Computed values

According to r²SCAN+rVV10//rev-vdW-DF2, the reaction Al(N(CH3)2)3* → Al(N(CH3)2)2* + N(CH3)2* on Al-terminated θ-CuAl2(001) precovered with 15.9 Al per nm² (periodic surface cell of 1.83 square nanometres) (remark: the same calculation in rev-vdW-DF2 missed its lab check on clean surfaces' barriers; an adsorbed state may be short-lived; the surface itself rearranges) has an intrinsic activation energy of the surface step, from the adsorbed reactant of 0.62 eV.
At the RPBE//rev-vdW-DF2 level, C2H5_ads → C2H4_ads + H_ads on aluminum-terminated NiAl(100) shows an intrinsic activation energy of the surface step, from the adsorbed reactant of 1.19 eV.
According to RPBE//rev-vdW-DF2, the reaction Co(CH3C(O)CC(CH3)O)* → Co* + CH3C(O)CC(CH3)O* on Co/Si-terminated CoSi2(110) (remark: the barrier may be too low, as DFT didn't follow the whole path) has an intrinsic activation energy of the surface step, from the adsorbed reactant of 0.15 eV.
According to rev-vdW-DF2, CF2O(ads) → CF2(ads) + O(ads) on the Pt(111) surface (remark: this method missed its lab check) has an intrinsic activation energy of the surface step, from the adsorbed reactant of 1.42 eV and a transition-state energy relative to the gas-phase reactant of 1.22 eV.
At the RPBE//rev-vdW-DF2 level, the reaction AlH3(N(CH3)3)* → AlH3* + N(CH3)3* on Al-terminated Al3Ta(110) precovered with 5.7 I per nm² (periodic surface cell of 1.4 square nanometres) (remark: the layer rearranges into a higher form than its reference, and a lower one may exist; an adsorbed state may be short-lived; the surface itself rearranges; only an estimate, as no saddle converged) shows an intrinsic activation energy of the surface step, from the adsorbed reactant of 0.88 eV.
At the optB88-vdW//rev-vdW-DF2 level, the reaction Rh(acac)(cod)* → Rh(cyclo[CH2CH2CHCHCH2CHCHCH])(acac)* + H* on Rh(111) precovered with 11.4 Al per nm² (1.57 nm² cell, acac: acetylacetonate, cod: 1,5-cyclooctadiene) (remark: the same calculation in rev-vdW-DF2 missed its lab check on clean surfaces' barriers; a bond is so stretched that an adsorbate may be little more than its pieces; the layer has a lower arrangement that the search missed; the search may have missed a lower arrangement of the layer) shows an intrinsic activation energy of the surface step, from the adsorbed reactant of 1.43 eV.
At the RPBE//rev-vdW-DF2 level, CH4* → CH3* + H* on Al/Rh-terminated RhAl(110) with 7.9 CH3/nm² preadsorbed (periodic surface cell of 1.01 square nanometres) shows an intrinsic activation energy of the surface step, from the adsorbed reactant of 2.67 eV, a reverse reaction barrier with respect to separately adsorbed products of 0.26 eV, a transition-state energy relative to the gas-phase reactant of 2.72 eV and a ΔΔE_TS (covered − clean, each vs. gas phase) of 1.56 eV.
At the rev-vdW-DF2 level, loss of CH3CH(CH2)CH3 from Al(CH3CH(CH2)CH3)2(EtCp)* to give Al(CH3CH(CH2)CH3)(EtCp)* and CH3CH(CH2)CH3* on the mixed Al/Ru termination of RuAl(110) (remark: this method missed its lab check; an adsorbate's ring lies on the surface, and has nearly left its metal) shows an intrinsic activation energy of the surface step, from the adsorbed reactant of 0.27 eV.
According to r²SCAN+rVV10//rev-vdW-DF2, the reaction MoH2Cp2* → MoHCp2* + H* on Mo(111) (remark: the same calculation in rev-vdW-DF2 missed its lab check; an adsorbate's ring lies on the surface, and has nearly left its metal; it probably has a faster way to split) has an intrinsic activation energy of the surface step, from the adsorbed reactant of 0.01 eV.
According to r²SCAN+rVV10//rev-vdW-DF2, the reaction CCHCHC(C)C* → CCHCHCC* + C* on Ir(211) precovered with 3.7 O per nm² (1.09 nm² cell) (remark: the same calculation in rev-vdW-DF2 missed its lab check on clean surfaces' barriers; the layer rearranges into a higher form than its reference, and a lower one may exist) has an intrinsic activation energy of the surface step, from the adsorbed reactant of 1.43 eV, a reverse reaction barrier with respect to separately adsorbed products of 1.54 eV and a ΔΔE_TS (covered − clean, each vs. gas phase) of 1.52 eV.
According to optB88-vdW//rev-vdW-DF2, the reaction Ni(acac)2* → Ni(acac)* + acac* on Ni/Si-terminated NiSi(111) precovered with 2.6 Si per nm² (1.54 nm² cell, acac: acetylacetonate) (remark: the same calculation in rev-vdW-DF2 missed its lab check on clean surfaces' barriers; DFT didn't follow the whole path) has an intrinsic activation energy of the surface step, from the adsorbed reactant of 0.08 eV and a transition-state energy relative to the gas-phase reactant of -1.76 eV.
At the r²SCAN+rVV10//rev-vdW-DF2 level, SiH2I2_ads → SiH2I_ads + I_ads on silicon-terminated Mo5Si3(110) (remark: the same calculation in rev-vdW-DF2 missed its lab check; the barrier may be too low, as DFT didn't follow the whole path; it probably has a faster way to split) shows an intrinsic activation energy of the surface step, from the adsorbed reactant of 0.45 eV and a transition-state energy relative to the gas-phase reactant of -1.65 eV.